Simulation summary

Crystal  Space group  Case  Theory  Remark  Relaxation volume in charge state +2 with the Fermi level at the valence band maximum [Å3]  Defect relaxation volume in charge state +2 at EF = E_CBM [Å3]  Lowest (most negative or least positive) strain derivative of the formation energy among defect orientations, (001) biaxial tension, charge state +2, Fermi level at the valence band maximum [meV/%]  Upper bound over defect orientations of the formation energy change per unit tensile biaxial strain in the (001) plane, charge +2, Fermi level at VBM [meV/%]  Strain sensitivity of the defect formation energy under [110] uniaxial tensile stress, signed minimum over orientations (q = +2, Fermi level at VBM) [meV/%]  max. dE_f/dε over orientations (uniaxial stress ∥ [110], tensile ε > 0, q = +2, EF = E_VBM) [meV/%]
bixbyite indium oxide  Ia-3  point defect V_O, energetically preferred configuration in each charge state  DD-r2SCAN  not checked against measurements  3.7  15.1  -45  -40  -41  11